DFT (r2SCAN) predicts that Ca3RuInP4 [Cmc21] has a ρ_calc of 3.91 g cm⁻³, an E_hull (compound itself excluded from the hull) of 28 meV/atom, a cohesive energy per atom of 4.22 eV per atom and a DOS at the Fermi level of 0.10 per eV per atom.
r2SCAN+rVV10 predicts that the (101) surface of VSBr [P21/m] has a surface energy γ of 0.28 J m-2.
DFT (r2SCAN) gives Ge1 Si1 Ti1(151) [Cmcm] a work function of 4.41 eV.
DFT (r2SCAN) gives the (110) surface of Ti2VMn2C2 (titanium vanadium manganese carbide) [I4/mmm] a work function of 4.41 eV.
DFT (r2SCAN) predicts that tetragonal copper manganese arsenide(001) has a work function of 3.35 eV.
r2SCAN+rVV10 gives Au2RuTe3 (gold ruthenium telluride) [C2/c] a net magnetic moment μ of 0.00 μB/atom.
DFT (r2SCAN) gives the (301) surface of Fe9Si (iron silicide) [I4_1/a] a surface energy γ of 2.58 J m-2.
DFT (r2SCAN) gives Ag2PbCdO4 [C2/m] a shear modulus of 21 GPa and a modulus of elasticity of 59 GPa.
DFT (r2SCAN) gives Fe3Al4Ge (iron aluminum germanide) [P4/nmm] a shear modulus of 111 GPa and a modulus of elasticity of 255 GPa.
r2SCANh gives NaGaS2 (sodium gallium sulfide) [I-42d] a calculated bandgap energy of 3.92 eV.
r2SCAN+rVV10 gives Ni2MnSe3 (nickel manganese selenide) [Pmmn] a ΔHf of -0.42 eV per atom.
DFT (r2SCAN) gives chalcopyrite ZGP(211) [I-42d] a surface energy γ of 0.97 J m-2.
DFT (r2SCAN) gives Al1 Be2 Ge2 N5 [P2_1] a ρ_calc of 4.57 g cm⁻³, an E_hull (compound itself excluded from the hull) of 12 meV/atom and a cohesive energy per atom of 5.21 eV per atom.
DFT (r2SCAN) gives MgF2 [P-62m] a net magnetic moment μ of 0.00 μB/atom.
r2SCAN+U predicts that Al1 Mg2 Ni2 O8 Ru1 [Cmm2] has a volume of 10.4 Å^3/atom.
DFT (r2SCAN) gives Co8Al intermetallic [I4/mmm] a largest site-resolved magnetic moment of 1.84 μB, a net magnetization of 1.61 T, an absolute DOS spin polarization at EF of 50 % and an energy gain of the FM state over the most stable alternative spin configuration of 191 meV per magnetic atom.